DFT results

With PBE, we obtain for the ordered Ge$_{0.8}$Si$_{0.2}$ (100) surface in C2/m (H-capped slab of thickness 17.4 Å) a slab thickness between the outermost non-H nuclei of 16.21 Å and a minimum interatomic distance excluding H atoms of 2.419 Å.
With PBE, we obtain for the diamond cubic silicon (110) surface (H-capped slab of thickness 17.4 Å) a slab thickness between the outermost non-H nuclei of 15.44 Å and a minimum interatomic distance excluding H atoms of 2.356 Å.
With PBE, we obtain for the zincblende Si$_{0.5}$Ge$_{0.5}$ (110) surface (H-capped slab of thickness 5.9 Å) a slab thickness between the outermost non-H nuclei of 3.903 Å and a minimum interatomic distance excluding H atoms of 2.410 Å.
Calculations on the alpha-germanium (111) surface (H-capped slab of thickness 9.8 Å) with LDA yield a slab thickness between the outermost non-H nuclei of 7.210 Å and a minimum interatomic distance excluding H atoms of 2.425 Å.
With PBEsol, we obtain for the ordered Sn$_{0.5}$Ge$_{0.5}$ (001) surface in Pmma (H-capped slab of thickness 18.5 Å) a slab thickness between the outermost non-H nuclei of 16.64 Å and a minimum interatomic distance excluding H atoms of 2.536 Å.
With PBEsol, we obtain for the ordered Ge$_{0.25}$Si$_{0.75}$ (11$\bar{2}$0) surface in R3m (H-capped slab of thickness 5.8 Å) a slab thickness between the outermost non-H nuclei of 3.880 Å and a minimum interatomic distance excluding H atoms of 2.340 Å.
With PBEsol, we obtain for the alpha-tin (111) surface in Fd$\bar{3}$m (H-capped slab of thickness 3.8 Å) a slab thickness between the outermost non-H nuclei of 0.834 Å and a minimum interatomic distance excluding H atoms of 2.796 Å.
With PBEsol, we obtain for the ordered Sn$_{0.25}$Si$_{0.25}$Ge$_{0.5}$ (11$\bar{2}$0) surface in P3m1 (H-capped slab of thickness 4.1 Å) a slab thickness between the outermost non-H nuclei of 2.096 Å and a minimum interatomic distance excluding H atoms of 2.394 Å.